According to DFT-r2SCAN, vanadium (V, which isn't a vacancy) on Si's site in 3C-SiC (F-43m) (net spin 0 μB at charge +1 and 1 μB at charge 0) (remark: such barriers missed their lab check, and real ones can be far lower) has a classical electron capture barrier at charge +1 from the configuration coordinate diagram of 0.09 eV, a Marcus activation energy for electron capture by the defect in charge state +1 of 0.09 eV, a classical activation energy for hole capture at charge 0, from the CC diagram of 0.51 eV and a ΔEb for h⁺ capture (Marcus), initial charge state 0 of 0.46 eV.
According to DFT-HSE06, the gallium–aluminum complex (Ga_{Ge}–Al_{Ge}) in diamond-cubic Ge (Fd-3m) (spin-polarized, total moment 1 μB at charge state -1 and 0 μB at charge state -2) (remark: the pair isn't bound at some charges; the carrier changes its orbital on the way; from an extrapolated curve; such barriers missed their lab check, and real ones can be far lower) has a classical electron capture barrier at charge -1 from the configuration coordinate diagram of 0.16 eV, a Marcus activation energy for electron capture by the defect in charge state -1 of 0.27 eV and a ΔEb for h⁺ capture (Marcus), initial charge state -2 of 0.03 eV.
According to DD-r2SCAN, a vanadium dopant on a zirconium site in monoclinic O2Zr (spin-polarized, total moment 1 μB at charge state +2 and 0 μB at charge state +1) (remark: the same atoms are lower as another defect; the host also self-traps holes; from an extrapolated curve; such barriers missed their lab check, and real ones can be far lower) has a classical activation energy for hole capture at charge +1, from the CC diagram of 0.03 eV and a ΔEb for h⁺ capture (Marcus), initial charge state +1 of 0.03 eV.
According to DD-r2SCAN, La on Hf's site in HfO2 (Pca21) (net spin 2 μB at charge +1 and 1 μB at charge 0, in a metastable form at charge 0) (remark: the same atoms are lower as another defect; from an extrapolated curve; such barriers missed their lab check, and real ones can be far lower) has a classical activation energy for hole capture at charge 0, from the CC diagram of 0.00 eV and a ΔEb for h⁺ capture (Marcus), initial charge state 0 of 0.02 eV.